Compound	Space group	Case	Method	Remark	Result
Co<sub>3</sub>Fe<sub>2</sub>Mn<sub>2</sub>	Cm, #8	-	MACE-MPA-0 (machine-learned potential)	-	frequency of the lowest Γ-point optical mode (negative values denote imaginary frequencies) 60.96 cm⁻¹
SrPdSb3	I4mm	-	PET-OMat-S (machine-learned potential)	-	frequency of the lowest Γ-point optical mode (negative values denote imaginary frequencies) 42.01 cm⁻¹
La<sub>5</sub>BaS<sub>8</sub>	I-4, #82	-	HSE06 hybrid DFT	-	frequency of the lowest Γ-point optical mode (negative values denote imaginary frequencies) 32.74 cm⁻¹
Hf<sub>2</sub>N<sub>2</sub>Se	P6<sub>3</sub>/mmc, #194	-	PET-OMat-S (machine-learned potential)	-	frequency of the lowest Γ-point optical mode (negative values denote imaginary frequencies) 52.13 cm⁻¹
Zn<sub>2</sub>MgTe<sub>3</sub>	I-4m2, #119	-	DFT (PBEsol)	-	frequency of the lowest Γ-point optical mode (negative values denote imaginary frequencies) 46.63 cm⁻¹; ε<sub>∞</sub> (isotropic average) 7.758; long-wavelength index of refraction (isotropic average) 2.785
Pd<sub>3</sub>Mg<sub>5</sub>	Cmmm, #65	-	MACE-MPA-0 (machine-learned potential)	-	frequency of the lowest Γ-point optical mode (negative values denote imaginary frequencies) 67.90 cm⁻¹
CO<sub>2</sub>	Cmce, #64	under an applied pressure of 2 GPa	r²SCAN+rVV10	-	frequency of the lowest Γ-point optical mode (negative values denote imaginary frequencies) 84.82 cm⁻¹
YZr<sub>2</sub>Se<sub>4</sub>	P2/m, #10	-	GFN1-xTB (tight binding)	doubtful: it relaxed to a cell whose proportions differ from the given one's by over 8%	frequency of the lowest Γ-point optical mode (negative values denote imaginary frequencies) 44.58 cm⁻¹
SnIrHfLi	F-43m, #216	-	PET-OMat-S (machine-learned potential)	-	frequency of the lowest Γ-point optical mode (negative values denote imaginary frequencies) 138.6 cm⁻¹
InWTiC	P6<sub>3</sub>mc, #186	-	DFT (PBEsol)	-	frequency of the lowest Γ-point optical mode (negative values denote imaginary frequencies) 61.63 cm⁻¹
La2CoCuO6	R-3	-	PET-OMat-S (machine-learned potential)	-	frequency of the lowest Γ-point optical mode (negative values denote imaginary frequencies) 80.35 cm⁻¹
Al<sub>6</sub>Cu<sub>2</sub>AgCo	P3m1, #156	-	PET-OMat-S (machine-learned potential)	-	frequency of the lowest Γ-point optical mode (negative values denote imaginary frequencies) 74.63 cm⁻¹
Hf2SnO	Cc	-	DFT (PBEsol)	doubtful: it relaxed to a cell whose proportions differ from the given one's by over 8%	frequency of the lowest Γ-point optical mode (negative values denote imaginary frequencies) 64.62 cm⁻¹
Sn<sub>8</sub>S<sub>5</sub>SeTe<sub>2</sub>	P2/m, #10	-	MACE-MPA-0 (machine-learned potential)	-	frequency of the lowest Γ-point optical mode (negative values denote imaginary frequencies) -79.71 cm⁻¹
Cd<sub>3</sub>Mg<sub>3</sub>Se<sub>2</sub>Te<sub>4</sub>	P3m1, #156	-	MACE-MPA-0 (machine-learned potential)	-	frequency of the lowest Γ-point optical mode (negative values denote imaginary frequencies) 19.64 cm⁻¹
FeNb<sub>8</sub>	Fmmm, #69	-	MACE-MPA-0 (machine-learned potential)	-	frequency of the lowest Γ-point optical mode (negative values denote imaginary frequencies) 119.3 cm⁻¹
AlB2-type HfB<sub>2</sub>	-	+3% axial strain along [0001] at fixed cross-section	CHGNet 0.3.0 (machine-learned potential)	-	frequency of the lowest Γ-point optical mode (negative values denote imaginary frequencies) 212.5 cm⁻¹
Ga<sub>2</sub>S<sub>2</sub>Te	R-3m, #166	-	rev-vdW-DF2	-	frequency of the lowest Γ-point optical mode (negative values denote imaginary frequencies) 34.18 cm⁻¹
Ir2HgGa	Fm-3m	-	DFT-LDA	-	frequency of the lowest Γ-point optical mode (negative values denote imaginary frequencies) 104.3 cm⁻¹
AuPtCa<sub>2</sub>	Amm2, #38	-1.2% [100] uniaxial strain	DFT (PBEsol)	-	frequency of the lowest Γ-point optical mode (negative values denote imaginary frequencies) 66.77 cm⁻¹
AlRhCo<sub>2</sub>	P4/mmm, #123	-	MACE-MPA-0 (machine-learned potential)	-	frequency of the lowest Γ-point optical mode (negative values denote imaginary frequencies) 88.44 cm⁻¹
Ag<sub>3</sub>BrI<sub>2</sub>	Imm2, #44	-	GFN1-xTB (tight binding)	-	frequency of the lowest Γ-point optical mode (negative values denote imaginary frequencies) 36.94 cm⁻¹
InLa<sub>4</sub>SbSe<sub>2</sub>	P2/m, #10	-	r2SCAN meta-GGA	-	frequency of the lowest Γ-point optical mode (negative values denote imaginary frequencies) 62.24 cm⁻¹
K<sub>3</sub>O<sub>4</sub>F	I4/mmm, #139	-	SevenNet-0 (machine-learned potential)	-	frequency of the lowest Γ-point optical mode (negative values denote imaginary frequencies) 27.56 cm⁻¹
AgAsF<sub>4</sub>	Pmn2<sub>1</sub>, #31	-	DFT (PBEsol)	-	frequency of the lowest Γ-point optical mode (negative values denote imaginary frequencies) -210.0 cm⁻¹; ε<sub>∞</sub> (isotropic average) 3.734; long-wavelength index of refraction (isotropic average) 1.932
Pd<sub>5</sub>La	F-43m, #216	-	SevenNet-0 (machine-learned potential)	-	frequency of the lowest Γ-point optical mode (negative values denote imaginary frequencies) 30.14 cm⁻¹
C<sub>6</sub>H<sub>14</sub>O<sub>5</sub>	C2, #5	-	rVV10	-	frequency of the lowest Γ-point optical mode (negative values denote imaginary frequencies) 78.66 cm⁻¹
SiSn	F-43m	+1.5% biaxial strain in the (111) plane, other dimensions held	GFN1-xTB (tight binding)	-	frequency of the lowest Γ-point optical mode (negative values denote imaginary frequencies) 346.0 cm⁻¹
InCoRe	I4mm, #107	-	DFT-LDA	-	frequency of the lowest Γ-point optical mode (negative values denote imaginary frequencies) 98.76 cm⁻¹
CoFe<sub>9</sub>Mn<sub>2</sub>	P-6m2, #187	-	MEAM (force field)	-	frequency of the lowest Γ-point optical mode (negative values denote imaginary frequencies) 28.18 cm⁻¹
AlGaSc<sub>2</sub>N<sub>4</sub>	P4mm, #99	-	PET-OMat-S (machine-learned potential)	-	frequency of the lowest Γ-point optical mode (negative values denote imaginary frequencies) -116.2 cm⁻¹
Pd7PbP2	I4/mmm	-	DFT (PBEsol)	-	frequency of the lowest Γ-point optical mode (negative values denote imaginary frequencies) 58.38 cm⁻¹; reflectance R at λ = 589 nm 56.37 %; n(589 nm) 2.611; imaginary refractive index (589 nm) 3.301; n(193 nm) 1.510; imaginary refractive index (193 nm) 1.592